First-principles data

Task: estimate the r²SCAN result for Rh3MgB (space group Imm2, No. 44).
Answer: calculated E_g 0.00 eV